DFT results

compound & space group & case & method & lowest optical phonon at the zone centre (negative if imaginary) [cm⁻¹] \\
\hline
PbMgCs$_2$Se$_4$ & I$\bar{4}$2m & - & HSE06 hybrid DFT & 38.84 \\
stannite-type SnCdCu$_2$Te$_4$ & - & +1.5% strain applied along the [100] axis & r2SCAN meta-GGA & 43.91 \\